TiSe2S in P21/m, no. 11 by r²SCAN → volume 22.7 Å³ per atom
IrB2H in P2/c, no. 13 by r²SCAN → shear modulus 33 GPa, Young's modulus 82 GPa